Simulation summary

Compound; Space group; Case; Functional; Remark; Result
monoclinic Sb₂Te₃; C2/m; temperature: 600, bands: hse06, carriers: electrons, doping: 19; strained cells' stresses (r2SCAN+rVV10); -; AMSET input longitudinal modulus 49 GPa
monoclinic Ca₂AgNi₂V₃O₁₂; P2₁/c; -; r2SCAN+U; -; "G 40 GPa; modulus of elasticity in tension 106 GPa"
ScVB4; P6/mmm; -; phonons alone in r2SCAN, at 300 K; -; electron λ_mfp (300 K, r2SCAN) 18.0 nm
tetragonal Ta₂ZnGa₅; P-4m2; (110) surface plane; DFT-r2SCAN; -; vacuum work function 4.27 eV
Ga2GeAs2; R3m; -; DFT-HSE06; -; computed VBM–CBM gap 1.15 eV
orthorhombic Zr₂TiPd; Cmcm; -; DFT-r2SCAN; -; heat of formation -0.26 eV per atom
cubic CoGe₂; Fm-3m; (110) surface plane, NM calculation; DFT-r2SCAN; -; surface formation energy 1.20 J m⁻²
monoclinic Ag₂ZnSnO₄; P2/m; -; DFT-HSE06; -; volume 13.6 Å³ per atom
monoclinic Sr₂Dy₂CuAuTe₃Se₃; P2₁/m; -; r2SCAN+rVV10; -; volume 27.1 Å³ per atom
cubic Ra₂TiSnO₆; Fm-3m; start: HSE06, carriers: holes; G₀W₀@HSE06, with spin-orbit coupling where it matters, averaged at 300 K, over all directions; -; avg. mh* at the G0W0 level 1.35 m₀
pyrite PtN₂; -; temperature: 600, bands: hse06, carriers: electrons, doping: 21; perturbation theory (r2SCAN); -; electronic dielectric constant supplied to AMSET 17.8
LuTaB4; P6/mmm; -; r2SCAN, from the Fermi surface; -; ⟨ωp⟩ 4.70 eV
MgCo3Ge2; P6/mmm; -; DFT-r2SCAN; -; heat of formation -0.02 eV per atom
Tb2MnVO8; I-4m2; -; r2SCAN+rVV10; "4f moments left out; the magnetic order is undecided"; "maximum on-site magnetic moment 1.45 μ_B; saturation magnetization 0.15 T; min(E_non-FM) − EFM -3 meV per magnetic atom"
orthorhombic Hg₂Cd; Pnnm; (120) surface plane; DFT-r2SCAN; -; surface formation energy 0.39 J m⁻²
monoclinic Cu₂₁OTe₁₆; Pm; -; DFT-PBEsol; -; bulk modulus B0 57 GPa